Calculated properties

[r²SCAN on r²SCAN+rVV10 geometries] α-cristobalite SiO2(101) surface with 4.9 single silanol groups per nm², O atom (in C2H6InO3; bonded to O and In; accepting an H bond from O) of the adsorbed product of the step O-InMe2* + O3 → O-InMe(OOOMe)* (earlier: InMe3 binds at O-H and loses Me as CH4), surface coverage 0.61 nm⁻² (remark: the product may have lower forms): Q_Bader of O (ground state) = -0.59 e, q_Bader(O) with the core hole (hole charge included) = -0.31 e, core-hole-induced increase in the adsorbate's Bader electron count (overestimates CT) = 0.14
[r²SCAN on r²SCAN+rVV10 geometries] clean (111) surface of iridium, O atom (bonded to Mo) of intact adsorbed MoO2Cl2, surface coverage 0.98 nm⁻² (remark: partly dissociated, with a bond stretched by over 18%; at best metastable, as a reacted form is lower): Q_Bader of O (ground state) = -0.76 e, q_Bader(O) with the core hole (hole charge included) = -0.57 e, core-hole-induced increase in the adsorbate's Bader electron count (overestimates CT) = 0.88
[r2SCAN meta-GGA] InGaZnO4 (P2/m), Sn on Ga's site next to a vacancy of Ga, Ga and Zn ordered in rows, charge -2: net atomic charge from Bader analysis for one O atom 1.4 Å from the center of the defect = -1.25 e, net atomic charge from Bader analysis for one O atom 1.8 Å from the center of the defect = -1.28 e, average net Bader charge of 4 oxygen atoms at a distance of 2.9 Å from the defect centre = -1.29 e, average net Bader charge of 4 zinc atoms at a distance of 2.9 Å from the defect centre = 1.33 e, Bader charge of one O atom 3.4 Å from the defect center (lower value of the 2 types at that distance) = -1.30 e, q_Bader(O) for one atom 3.4 Å from the defect center (higher of 2 distinct values at this distance) = -1.23 e
[r²SCAN on r²SCAN+rVV10 geometries] amorphous HfO2 surface with OH at an areal density of 6.7 nm⁻², surface O atom (bonded to H and Hf, and to Hf of the adsorbate; level with the adsorbate-free surface's top heavy atom; one of 2 alike) beside reacted Hf(NMe2)4 (turned into C8H25HfN4 (with H from the slab, on Hf and O)), surface coverage 0.84 nm⁻² (remark: one small patch, and a learned potential made the glass; other products may be lower): Q_Bader of O (ground state) = -1.32 e, q_Bader(O) with the core hole (hole charge included) = -0.82 e, peak-to-peak variation of the initial-state oxygen 1s shift among like atoms = 0.16 eV
[r2SCAN meta-GGA] c-diindium trioxide, Ca substituting for In, -1 charge state, on the 6-fold coordinated In site (In–O = 2.18 Å): average net Bader charge of 6 oxygen atoms at a distance of 2.3 Å from the defect centre = -1.31 e, average net Bader charge of 6 indium atoms at a distance of 3.4 Å from the defect centre = 1.92 e, average net Bader charge of 3 indium atoms at a distance of 3.8 Å from the defect centre = 1.92 e
[r2SCAN meta-GGA] alpha-aluminum(III) oxide (R-3c, rhombohedral), Ge substituting for Al adjacent to the H interstitial, charge -2, atom: O with 3 Al at 1.80 to 1.91 Å and 1 Ge at 2.04 Å, 2.0 Å from the defect: QTAIM atomic charge of O in the ground state = -1.61 e, defect-induced change in the Bader charge on oxygen = 0.07 e
[r²SCAN on r²SCAN+rVV10 geometries] hydroxylated hexagonal La2O3(0001), with 10.0 OH per nm², O atom (in CH3O3S; bonded to S, and to 2 La of the surface; accepting an H bond from O) of the adsorbed product of the step OH* + MeSO3H → O3SMe* + H2O, coverage 0.83 per nm² (remark: one of several forms of this termination; the surface is metastable, as it has a lower form; the product may have lower forms; a little less sure, as it converged slowly): q_Bader(O) with the core hole (hole charge included) = -0.81 e, core-hole-induced increase in the adsorbate's Bader electron count (overestimates CT) = 0.13
[r2SCAN meta-GGA] beta-gallium sesquioxide, N interstitial, charge -1, on the O site with 3 Ga at 1.84 to 1.94 Å, atom: O with 1 N at 1.44 Å and 2 Ga at 1.98 Å, part of the defect: QTAIM atomic charge of O in the ground state = -0.91 e
[r²SCAN on r²SCAN+rVV10 geometries] clean (110) surface of molybdenum, O atom (bonded to C and Hf) of intact adsorbed Hf(OMe)4, surface coverage 0.89 nm⁻²: Q_Bader of O (ground state) = -1.23 e
[r2SCAN meta-GGA] anatase TiO2 (I41/amd), F on O's site next to Y on Ti's site, charge 0: average net Bader charge of 2 oxygen atoms at a distance of 2.1 Å from the defect centre = -1.20 e, average net Bader charge of 2 titanium atoms at a distance of 2.5 Å from the defect centre = 2.30 e, average net Bader charge of 2 oxygen atoms at a distance of 2.7 Å from the defect centre = -1.20 e, average net Bader charge of 3 oxygen atoms at a distance of 3.1 Å from the defect centre = -1.17 e, net atomic charge from Bader analysis for one O atom 3.2 Å from the center of the defect = -1.17 e, net atomic charge from Bader analysis for one O atom 3.4 Å from the center of the defect = -1.20 e
[r²SCAN on r²SCAN+rVV10 geometries] (111) surface of TiN with a full oxygen overlayer where the next nitrogen layer would lie and hydrogen on every third oxygen atom, surface O atom (bonded to 3 Ti, and to Al of the adsorbate; level with the adsorbate-free surface's top heavy atom) beside intact adsorbed AlEt3, surface coverage 1.08 nm⁻² (remark: an idealized termination): Q_Bader of O (ground state) = -1.43 e, q_Bader(O) with the core hole (hole charge included) = -0.91 e
[r2SCAN meta-GGA] cubic yttrium sesquioxide, H interstitial adjacent to the H interstitial, charge 0, atom: O with 1 H at 0.99 Å, 4 Y at 2.36 to 2.64 Å and 1 O at 2.79 Å, 1.0 Å from the defect: QTAIM atomic charge of O in the ground state = -1.45 e, defect-induced change in the Bader charge on oxygen = 0.02 e
[r2SCAN meta-GGA] wurtzite zinc monoxide, Na substituting for Zn adjacent to a missing O atom, charge -1, atom: O with 3 Zn at 1.92 to 1.93 Å and 1 Na at 2.17 Å, 2.2 Å from the defect (remark: the vacancy's electrons may be shared out unevenly): QTAIM atomic charge of O in the ground state = -1.30 e, defect-induced change in the Bader charge on oxygen = -0.03 e
[r2SCAN meta-GGA] TiN(001)–amorphous HfO2–TiN(001) junction with O added at an areal density of 5.2 nm⁻², added O atom (bonded to 6 Ti at 2.19 to 2.24 Å; 4.3 Å into the electrode from the electrode's outer plane) at O on N's site (4.3 Å into the electrode from the electrode's outer plane) in a stack (remark: one small model of the interface; the stack has a lower, rebuilt form): topological (Bader) charge of O in the ground state = -1.47 e
[r²SCAN on r²SCAN+rVV10 geometries] bare W(110), O atom (in C5O5W; bonded to C, and to W of the surface) of the adsorbed product of the step W(CO)6 → W(CO)5* + CO*, coverage 0.88 per nm² (remark: the product may have lower forms): Q_Bader of O (ground state) = -1.13 e, q_Bader(O) with the core hole (hole charge included) = -0.75 e, core-hole-induced increase in the adsorbate's Bader electron count (overestimates CT) = 0.87
[r²SCAN on r²SCAN+rVV10 geometries] bare monoclinic ZrO2(-111), surface O atom (bonded to 3 Zr, and to C of the adsorbate; 0.4 Å below the adsorbate-free surface's top heavy atom) beside intact adsorbed acetic acid, coverage 0.75 per nm² (remark: at best metastable, as a reacted form is lower): Q_Bader of O (ground state) = -1.29 e, q_Bader(O) with the core hole (hole charge included) = -0.77 e